First-principles data

An F atom (bonded to Hf of the surface; accepting an H bond from O) of reacted NF3 (split into FN (on O) and 2 × F (on Hf)) on OH-terminated m-HfO2(-111) (terminal OH: 2.3 nm⁻², bridging OH: 2.3 nm⁻²) (0.76 nm⁻² coverage) was studied in r2SCAN+rVV10 (remark: other products may be lower), where its length of the F-Hf bond to the substrate equals 1.97 Å, its length of the hydrogen bond accepted from oxygen, measured between H and the acceptor equals 2.01 Å and its height z (z = 0 at the top heavy atom of the adsorbate-free surface) equals 0.2 Å.